Simulation summary

r2SCAN+rVV10 run on amorphous Hf2Si2O5N2, reaction Hf-O + HBr → Hf-Br + H-O of one molecule with one Hf-O bond, at one 2.05 Å bond picked for a low transition state, with the attacked Hf bonded to 4 O and 1 N, and the leaving O to 1 Si and 1 Hf at an angle of 139° to the bond, in the product (remark: a learned potential made the glass; other bonds change too; the molecule splits at another bond first; the attacked bond doesn't fully break) finished: separation between the Hf under attack and the departing O = 2.32 Å, separation between the Hf under attack and the incoming molecule's Br = 3.20 Å, separation between the incoming molecule's Br and the transferred H = 3.26 Å, d(O_leaving–H_transferred) = 0.98 Å
r2SCAN+rVV10 run on vitreous HfSiO4, reaction Hf-O + H2S → Hf-SH + H-O of one molecule with one Hf-O bond, for one 1.97 Å bond taken because it yields a low product, with the molecule placed alongside but not yet reacted, the attacked Hf being bonded to 6 O and the leaving O to 2 Hf at an angle of 107° to that bond (remark: a learned potential made the glass; other bonds change too) finished: separation between the Hf under attack and the departing O = 1.96 Å, separation between the Hf under attack and the incoming molecule's S = 3.46 Å, separation between the incoming molecule's S and the transferred H = 1.35 Å, d(O_leaving–H_transferred) = 4.17 Å